Relaxed structures from a DFT study of interstitial H in amorphous In-Sn oxide (In:Sn = 5:1)

They can include metastable forms and reference structures, such as a clean host or a free molecule. Learned potentials proposed many of the starting structures, and made any amorphous part.

A periodic cell (HIn50O95Sn10, charge -1), relaxed in r2SCAN:
156
Lattice="12.6613 0 0 0 12.6613 0 0 0 12.6613" pbc="T T T"
O 3.93 10.912 0.107
In 10.376 5.977 0.25
In 12.632 8.539 0.186
O 4.005 3.765 0.262
In 4.307 5.83 0.42
O 2.019 8.961 0.471
In 11.439 12.41 0.504
O 10.611 8.224 0.648
In 7.065 8.01 0.693
O 7.933 10.174 0.721
In 9.208 2.162 0.817
Sn 0.736 4.901 0.834
In 1.779 11.198 0.757
O 0.858 0.547 1.01
O 5.047 8.548 0.992
O 12.333 10.59 1.017
O 2.36 6.002 1.194
O 8.579 6.404 1.369
In 7.194 4.724 1.495
O 8.053 0.522 1.564
O 11.644 5.1 1.805
O 10.877 1.183 1.945
O 1.464 3.441 2.029
In 6.099 1.057 2.157
In 3.5 2.982 2.204
In 4.427 10.314 2.17
O 8.829 3.529 2.281
O 5.403 5.906 2.255
In 2.111 7.726 2.327
O 5.767 3.186 2.356
O 0.082 8.189 2.43
O 6.137 11.486 2.436
O 4 0.994 2.504
In 0.265 1.85 2.53
Sn 7.928 10.641 2.691
O 2.463 11.011 2.654
O 7.445 8.555 2.787
O 9.821 11.204 2.797
In 11.572 9.91 2.947
In 8.928 7.08 3.385
O 3.665 8.54 3.376
In 10.293 3.83 3.633
In 5.537 7.546 3.599
O 1.411 6.206 3.702
In 10.481 0.301 3.923
O 7.415 5.537 3.935
In 5.587 4.432 4.037
In 12.117 6.861 4.05
O 10.473 8.475 4.029
In 2.91 12.587 4.002
O 6.966 0.922 4.106
O 1.542 1.472 4.106
O 12.088 11.598 4.088
O 11.595 2.314 4.183
O 3.478 3.775 4.227
O 10.342 5.75 4.217
O 4.417 10.83 4.36
O 7.644 10.696 4.747
O 4.634 6.136 4.875
In 5.92 12.029 5.011
Sn 2.526 5.446 5.151
O 0.779 9.296 5.21
In 2.941 9.535 5.211
O 9.062 3.337 5.424
O 9.371 0.611 5.635
O 6.029 3.122 5.594
O 8.483 7.356 5.585
O 4.235 0.608 5.67
In 0.512 2.254 5.738
O 2.032 11.58 5.689
Sn 7.615 1.843 5.758
Sn 7.045 8.854 5.772
O 0.88 4.44 5.902
In 8.168 5.26 5.896
O 2.65 7.409 5.977
Sn 0.097 11.065 5.958
In 3.967 2.696 6.138
O 11.971 7.108 6.114
In 10.263 8.33 6.282
O 12.308 0.303 6.459
O 6.921 0.085 6.74
O 10.9 10.427 6.688
O 3.441 4.76 6.826
In 8.908 11.561 6.772
In 4.733 6.404 6.989
In 0.952 7.972 7.046
O 8.508 9.527 7.003
O 2.195 1.894 7.126
O 3.758 10.186 7.102
O 6.557 5.298 7.241
O 5.939 8.079 7.318
In 3.296 12.282 7.323
O 11.977 2.814 7.437
O 9.614 5.205 7.424
In 9.928 3.11 7.556
O 7.827 2.646 7.664
In 0.472 4.619 7.979
O 0.519 9.832 7.973
O 4.685 2.617 8.112
H 7.259 7.541 8.158
In 0.047 0.755 8.407
O 10.751 7.785 8.442
O 6.345 10.397 8.419
Sn 6.261 3.76 8.514
O 3.659 7.491 8.463
Sn 4.63 9.24 8.598
O 1.028 6.652 8.71
O 1.817 12.343 8.734
O 8.746 12.424 8.712
In 11.148 9.872 8.87
In 6.642 12.578 8.893
O 7.841 7.522 8.971
In 2.842 2.354 9.14
Sn 9.554 6.209 9.13
O 4.587 12.602 9.127
O 2.052 4.262 9.344
O 11.545 4.988 9.429
O 11.703 11.842 9.427
O 10.067 2.412 9.55
O 5.141 5.142 9.618
In 3.068 5.964 9.676
O 0.685 2.101 9.798
O 8.001 4.977 9.804
In 1.308 10.639 9.827
Sn 7.433 9.555 9.899
O 9.402 9.916 9.992
O 6.512 2.456 10.071
O 3.34 9.988 10.081
In 12.233 6.965 10.169
In 10.059 0.214 10.308
O 5.617 8.529 10.303
In 6.505 6.509 10.451
O 12.526 9.092 10.682
In 8.41 3.165 10.816
In 11.635 3.256 10.767
O 6.827 11.332 10.767
O 10.199 6.782 10.928
O 3.328 1.656 11.095
In 4.09 12.255 11.157
O 3.547 6.886 11.448
O 7.902 8.296 11.486
O 1.736 11.948 11.459
O 8.702 1.206 11.615
O 11.618 1.157 11.624
In 1.211 1.42 11.742
In 5.331 2.574 11.849
In 3.869 8.92 11.869
O 0.573 3.503 12.104
O 10.046 3.882 12.137
In 9.606 9.485 12.074
O 9.9 11.558 12.08
O 12.64 6.426 12.227
O 5.628 0.622 12.538
O 6.326 6.133 12.461
In 7.591 12.198 12.451
O 7.235 3.313 12.618

A periodic cell (HIn50O95Sn10, charge -1), relaxed in HSE06:
156
Lattice="12.6613 0 0 0 12.6613 0 0 0 12.6613" pbc="T T T"
O 3.922 10.918 0.072
In 10.383 5.997 0.244
In 12.654 8.543 0.16
O 4.024 3.776 0.29
In 4.327 5.837 0.439
O 2.024 8.976 0.484
In 11.462 12.426 0.471
O 10.64 8.243 0.608
In 7.056 7.992 0.698
O 7.934 10.204 0.722
In 1.77 11.207 0.737
In 9.217 2.167 0.817
Sn 0.771 4.929 0.774
O 0.852 0.571 0.983
O 5.055 8.582 0.988
O 12.327 10.603 1.009
O 2.388 6.004 1.221
O 8.59 6.387 1.373
In 7.215 4.717 1.529
O 8.023 0.576 1.559
O 11.715 5.227 1.722
O 10.881 1.151 1.94
O 1.452 3.442 1.981
In 4.417 10.341 2.149
In 6.097 1.081 2.197
In 3.485 3.001 2.216
O 8.864 3.522 2.282
O 5.452 5.942 2.261
In 2.099 7.728 2.336
O 5.771 3.209 2.377
O 0.086 8.209 2.43
O 6.132 11.494 2.41
O 4.011 1.036 2.543
In 0.255 1.865 2.515
O 2.488 11.079 2.613
Sn 7.893 10.604 2.692
O 7.464 8.533 2.761
O 9.772 11.181 2.821
In 11.527 9.894 2.912
In 8.915 7.033 3.394
O 3.644 8.564 3.368
In 5.502 7.573 3.607
In 10.202 3.762 3.748
O 1.417 6.223 3.727
In 10.476 0.263 3.91
O 7.453 5.456 3.964
In 12.105 6.835 3.992
O 10.454 8.444 3.991
In 2.903 12.603 4.011
O 6.935 0.924 4.142
O 1.506 1.463 4.098
In 5.586 4.431 4.057
O 12.049 11.542 4.1
O 11.576 2.292 4.174
O 3.471 3.781 4.228
O 10.367 5.708 4.156
O 4.403 10.844 4.35
O 7.566 10.658 4.721
O 4.632 6.132 4.863
In 5.903 12.021 5.021
Sn 2.522 5.442 5.162
O 0.825 9.308 5.236
In 2.961 9.543 5.232
O 9.028 3.316 5.494
O 9.338 0.571 5.6
O 6.014 3.108 5.608
O 8.494 7.325 5.58
O 4.223 0.603 5.695
In 0.495 2.243 5.742
Sn 7.047 8.815 5.736
O 2.039 11.583 5.695
Sn 7.586 1.818 5.801
O 0.895 4.427 5.92
In 8.132 5.254 5.946
O 2.657 7.398 5.992
Sn 0.105 11.056 5.957
In 3.957 2.691 6.147
O 11.961 7.136 6.053
In 10.265 8.336 6.253
O 12.327 0.288 6.461
O 6.913 0.053 6.748
O 10.912 10.416 6.694
O 3.464 4.75 6.806
In 8.929 11.551 6.778
O 8.514 9.526 6.921
In 4.731 6.406 6.971
In 0.93 7.965 7.014
O 2.182 1.906 7.131
O 3.806 10.186 7.108
O 6.529 5.276 7.265
O 5.954 8.071 7.294
In 3.3 12.267 7.334
O 11.946 2.815 7.42
O 9.585 5.208 7.453
In 9.909 3.131 7.603
O 7.798 2.643 7.689
In 0.468 4.607 7.981
O 0.516 9.82 7.971
O 4.661 2.599 8.126
H 7.261 7.573 8.174
In 0.057 0.73 8.407
O 10.744 7.787 8.425
Sn 6.22 3.744 8.524
O 3.704 7.466 8.468
O 6.378 10.339 8.456
Sn 4.654 9.214 8.604
O 1.024 6.657 8.673
O 1.815 12.31 8.724
O 8.74 12.414 8.702
In 11.16 9.873 8.879
In 6.645 12.471 8.888
O 7.838 7.534 8.985
In 2.818 2.388 9.137
Sn 9.556 6.236 9.142
O 4.608 12.547 9.153
O 2.056 4.291 9.33
O 11.559 4.981 9.415
O 11.653 11.866 9.397
O 10.043 2.432 9.571
O 5.135 5.14 9.624
In 3.076 5.977 9.689
O 0.681 2.099 9.772
O 8.033 5.021 9.843
In 1.344 10.604 9.814
Sn 7.447 9.527 9.953
O 9.415 9.885 10.004
O 6.499 2.546 10.119
In 12.257 6.969 10.144
O 3.333 9.911 10.062
In 10.037 0.231 10.304
O 5.635 8.51 10.318
In 6.498 6.489 10.449
O 12.55 9.104 10.66
In 8.403 3.2 10.842
In 11.624 3.267 10.764
O 6.887 11.32 10.782
O 10.249 6.765 10.923
O 3.307 1.677 11.08
In 4.079 12.306 11.177
O 1.73 11.945 11.441
O 3.554 6.88 11.465
O 7.931 8.297 11.525
O 8.697 1.224 11.62
O 11.622 1.171 11.602
In 1.202 1.429 11.718
In 5.345 2.599 11.882
In 3.866 8.917 11.874
O 0.58 3.522 12.066
O 10.055 3.887 12.145
In 9.603 9.527 12.1
O 9.909 11.583 12.076
O 0.091 6.473 12.155
O 5.611 0.639 12.522
O 6.323 6.144 12.457
In 7.577 12.226 12.469
O 7.246 3.331 12.649
